cubic BeO<sub>2</sub> [Pa-3]
functional: r2SCAN+D3(BJ)-ATM
static dielectric constant: 15

Ga3Al3N2Sb4 [P3m1]
functional: HSE06
theoretical electronic band gap: 0.0 eV